A Ga atom (bonded to 4 O at 1.79 to 1.89 Å) in amorphous InGaZnO4 of low density (5.53 g/cm³) (defect-free, quenched sample 5) was studied in r²SCAN (remark: such values missed their lab check; a learned potential made the glass), where its ⁷¹Ga C_Q equals -18.0 MHz and its asymmetry parameter of the nuclear quadrupole interaction equals 0.25.